First-principles data

DFT-r2SCAN gives cubic Pu$_3$Pb (space group Pm-3m, No. 221) a perceptual lightness L* of 81, a CIE a* of -3, a CIELAB b* of 6 and a colour coordinate C* (CIELAB) of 7. r²SCAN+U+rVV10 predicts that tetragonal Rb$_2$MnBr$_4$ (space group I4/mmm, No. 139) has an n-type DOS effective mass of 0.51 mₑ, an effective DOS N$_c$ (T = 300 K) of 9.2e+18 cm^-3, a ΔE to next CB (same spin) of 0.18 eV, a hole mass of 3.1 mₑ, a m*$_{DOS}$,h of 2.9 mₑ and a 300 K effective density of valence-band states N$_V$ of 1.2e+20 cm^-3.